Calculated properties

Formula & Case & Method & Remark & Result \\
\hline
Ge-doped wurtzite Al$_{0.67}$Sc$_{0.33}$N with Ge on 6.25% of cation sites and charge-compensating vacancies on 2.08% of cation sites & zero stress, single Al$_{28}$Sc$_{16}$Ge$_3$N$_{48}$ SQS, monodomain state & DFT (r2SCAN) & the same calculation in r2SCAN+rVV10 missed its lab check & piezoelectric charge coefficient (d33) 19.8 pm/V; piezoelectric charge coefficient (d31) -6.7 pm/V; piezoelectric charge coefficient (d15) -2.4 pm/V; effective thin-film piezoelectric constant d33,f, clamped in plane, along c 11.97 pm/V \\
polar orthorhombic (Pca21) HfO2 with Al on 6.25% of the cation sites and compensating vacancies on 1.56% of the O sites & stress-free, one quasi-random Hf30Al2O63 cell, single domain, axis 1 the long one and 3 along the polarization as counted from fluorite & DFT-LDA & not checked against measurements & piezoelectric charge coefficient (d33) -2.0 pm/V; piezoelectric charge coefficient (d31) -2.1 pm/V; piezoelectric charge coefficient (d32) -2.3 pm/V; piezoelectric charge coefficient (d15) -3.3 pm/V; piezoelectric charge coefficient (d24) 12.5 pm/V; effective thin-film piezoelectric constant d33,f, clamped in plane, along c -3.41 pm/V \\
cation–anion codoped Pca2₁ ZrO$_2$ (V on 12.5% of cation sites, N on 6.25% of anion sites) & cell and ions relaxed to zero stress, single Zr$_{28}$V$_4$O$_{60}$N$_4$ SQS cell, single-domain state, 1 along the long axis, 3 along P measured from the fluorite phase & r²SCAN+rVV10 & not checked against measurements; the polar phase is strongly distorted; a more distorted form of the stress-free polar phase is lower & piezoelectric charge coefficient (d33) -2.4 pm/V; piezoelectric charge coefficient (d31) -6.4 pm/V; piezoelectric charge coefficient (d32) -1.7 pm/V; piezoelectric charge coefficient (d15) -7.2 pm/V; piezoelectric charge coefficient (d24) 11.8 pm/V; effective thin-film piezoelectric constant d33,f, clamped in plane, along c -4.55 pm/V \\
wurtzite AlN containing 25 at.% scandium relative to total cations & zero stress, single Al$_{36}$Sc$_{12}$N$_{48}$ SQS, monodomain state & hybrid DFT (HSE06) & - & piezoelectric charge coefficient (d33) 15.0 pm/V; piezoelectric charge coefficient (d31) -5.5 pm/V; piezoelectric charge coefficient (d15) -2.4 pm/V; effective thin-film piezoelectric constant d33,f, clamped in plane, along c 9.20 pm/V \\
wurtzite AlN co-doped with Mg (25% of cation sites) and Si (25% of cation sites) & zero stress, single Al$_{24}$Mg$_{12}$Si$_{12}$N$_{48}$ SQS, monodomain state & DFT (r2SCAN) & the same calculation in r2SCAN+rVV10 missed its lab check & piezoelectric charge coefficient (d33) 5.7 pm/V; piezoelectric charge coefficient (d31) -2.3 pm/V; piezoelectric charge coefficient (d15) -2.4 pm/V; effective thin-film piezoelectric constant d33,f, clamped in plane, along c 4.25 pm/V \\
wurtzite GaN co-doped with Li (8.33% of cation sites) and Ta (8.33% of cation sites) & zero stress, single Ga$_{40}$Li$_4$Ta$_4$N$_{48}$ SQS, monodomain state & DFT (r2SCAN) & the same calculation in r2SCAN+rVV10 missed its lab check & piezoelectric charge coefficient (d33) 3.7 pm/V; piezoelectric charge coefficient (d31) -1.7 pm/V; piezoelectric charge coefficient (d15) -2.4 pm/V; effective thin-film piezoelectric constant d33,f, clamped in plane, along c 2.63 pm/V \\
polar orthorhombic (Pca21) Hf0.5Zr0.5O2 with La on 6.25% of the cation sites and Ta on 6.25% of the cation sites & stress-free, one quasi-random Hf14Zr14La2Ta2O64 cell, single domain, axis 1 the long one and 3 along the polarization as counted from fluorite & r²SCAN+rVV10 & not checked against measurements & piezoelectric charge coefficient (d33) -3.1 pm/V; piezoelectric charge coefficient (d31) -3.5 pm/V; piezoelectric charge coefficient (d32) -1.8 pm/V; piezoelectric charge coefficient (d15) -3.1 pm/V; piezoelectric charge coefficient (d24) 8.2 pm/V; effective thin-film piezoelectric constant d33,f, clamped in plane, along c -4.83 pm/V \\
wurtzite Al0.67Sc0.33N with Be on 12.5% of the cation sites and compensating vacancies on 4.17% of the N sites & stress-free, one quasi-random Al26Sc16Be6N46 cell, single domain & DFT-LDA & the same calculation in r2SCAN+rVV10 missed its lab check & piezoelectric charge coefficient (d33) 41.8 pm/V; piezoelectric charge coefficient (d31) -14.2 pm/V; piezoelectric charge coefficient (d15) -1.7 pm/V; effective thin-film piezoelectric constant d33,f, clamped in plane, along c 19.55 pm/V \\